Formula & Symmetry & System & Functional & Remark & Result \\
\hline
HfSiO4 & I41/amd & Y on Hf's site, charge 0, spin 1/2, about C1 symmetry & r²SCAN on HSE06 geometries & the defect's images may have set the spin's place & net spin on all the Hf atoms -0.02 electrons; net spin on all the O atoms 1.03 electrons; net spin on all the Si atoms -0.01 electrons; net spin on all the Y atoms 0.00 electrons \\
monoclinic HfO2 & P21/c & S on O's site next to a vacancy of O, charge -1, spin 1/2, on the O site with 3 Hf at a mean 2.08 Å and the O site with 3 Hf at a mean 2.08 Å, about C1 symmetry & r²SCAN on HSE06 geometries & this charge is never the stable one & net spin on all the Hf atoms 0.68 electrons; net spin on all the O atoms 0.29 electrons; net spin on all the S atoms 0.04 electrons \\